First-principles data

formula  space group  method  result
monoclinic La6PdSe5  C2/m, monoclinic  r2SCAN+rVV10  second-order elastic constant C46 15.1 GPa
Li6NpO6  R-3m  r2SCAN+U  E_f -2.49 eV atom⁻¹